At the r²SCAN ΔSCF on r²SCAN+rVV10 geometries level, a C atom (in C10H24MoN3; bonded to 3 H and C; one of 6 alike) of the adsorbed product of the step Si-H* + Mo(NtBu)2(NMe2)2 → Si-Mo(NtBu)2(NMe2)* + HNMe2 on H-terminated Si(100)-(2×1) (one H per dimer atom) (coverage 0.85 × 10¹⁴ cm⁻²) (remark: not checked against measurements; the product may have lower forms) shows a core-level C 1s binding-energy shift (relative to C bonded to 3 H and C in gaseous Mo(NtBu)2(NMe2)2) of -0.33 eV, an initial-state part of the C 1s shift (relative to C bonded to 3 H and C in gaseous Mo(NtBu)2(NMe2)2) of 0.77 eV and a final-state (screening) part of the C 1s shift (relative to C bonded to 3 H and C in gaseous Mo(NtBu)2(NMe2)2) of -1.10 eV.

At the r²SCAN ΔSCF on r²SCAN+rVV10 geometries level, a C atom (bonded to H, O and C, and to Ru of the surface) of intact adsorbed benzaldehyde on (2×2)-O_hcp/Ru(0001) at θ_O = 0.25 (coverage 0.99 × 10¹⁴ cm⁻²) (remark: not checked against measurements; a bond of the surface opens) shows a core-level C 1s binding-energy shift (relative to C bonded to H, O and C in gaseous benzaldehyde, after adding the adsorbate-free surface's work function) of -2.65 eV, an initial-state part of the C 1s shift (relative to C bonded to H, O and C in gaseous benzaldehyde, after adding the adsorbate-free surface's work function) of 0.77 eV and a final-state (screening) part of the C 1s shift (relative to C bonded to H, O and C in gaseous benzaldehyde, after adding the adsorbate-free surface's work function) of -3.42 eV.

At the PBEsol ΔSCF on r²SCAN+rVV10 geometries level, a C atom (in C2H7HfO2S; bonded to 3 H and O; one of 2 alike) of the adsorbed product of the step O-Hf(OMe)3* + H2S → O-Hf(OMe)2(SH)* + MeOH (earlier: Hf(OMe)4 monomer binds at O-H and loses OMe as MeOH) on hydroxylated α-cristobalite SiO2(101) (single silanols, 4.9 OH/nm²) (coverage 0.61 × 10¹⁴ cm⁻²) (remark: not checked against measurements; the product may have lower forms) shows a binding-energy shift of the C 1s photoemission line relative to C attached to 3 H and one O in gaseous tetramethoxyhafnium of -0.18 eV.

According to PBEsol ΔSCF on r²SCAN+rVV10 geometries, a C atom (in C2H3O2; bonded to 2 O and C) of reacted acetic acid (split into C2H3O2 (on Hf) and H (on O)) on hydroxylated monoclinic HfO2(001), with 7.6 bridging OH per nm² (coverage 0.95 per nm²) (remark: not checked against measurements; other products may be lower; less sure, as electrons probably drifted into a level that the hole pulls down) has a C 1s core-electron binding energy shift (ΔCEBE) relative to C bound to 2 O and C in an isolated AcOH molecule of -1.69 eV.

At the PBEsol ΔSCF on r²SCAN+rVV10 geometries level, a C atom (bonded to 3 H and Al; one of 2 alike) of intact adsorbed AlMe2Cl on clean CoSi2(111) surface with Si–Co–Si trilayer termination (coverage 0.91 × 10¹⁴ cm⁻²) (remark: not checked against measurements; at best metastable, as a reacted form is lower) shows a C 1s binding energy shift relative to C bonded to 3 H and Al in gas-phase AlMe2Cl, with the work function of the adsorbate-free surface added of -2.10 eV.

According to HSE06 ΔSCF on r²SCAN+rVV10 geometries, a C atom (bonded to 2 H, C and Al; one of 3 alike) of intact adsorbed AlEt3 on hydroxylated α-Al2O3(0001) termination with 15.3 μ-OH/nm² (coverage 0.73 × 10¹⁴ cm⁻²) (remark: not checked against measurements) has a C 1s binding energy minus that of C with bonds to 2 H, C and Al in triethylaluminium vapour of -1.83 eV.

According to PBEsol ΔSCF on r²SCAN geometries, C on N's site next to Si on Al's site in wurtzite AlN (P63mc) (charge 0, atom: C with 1 Si at 1.78 Å and 3 Al at 1.93 to 1.95 Å, part of the defect) (remark: such values missed their lab check) has a C 1s XPS chemical shift vs. C on the N site (q = -1) of 1.20 eV.

According to r²SCAN ΔSCF on r²SCAN+rVV10 geometries, a C atom (in C2H5; bonded to 3 H and C) of reacted ZnEt2 (split into C2H5Zn (on Ir) and C2H5 (on Ir)) on bare Ir(111) surface (coverage 0.98 × 10¹⁴ cm⁻²) (remark: not checked against measurements; other products may be lower) has a ΔE_B(C 1s) relative to C bonded to 3 H and C in ZnEt2(g), after adding the adsorbate-free surface's work function Φ of -1.35 eV, an initial-state part of the C 1s shift (relative to C bonded to 3 H and C in gaseous ZnEt2, after adding the adsorbate-free surface's work function) of 1.00 eV and a final-state (screening) part of the C 1s shift (relative to C bonded to 3 H and C in gaseous ZnEt2, after adding the adsorbate-free surface's work function) of -2.35 eV.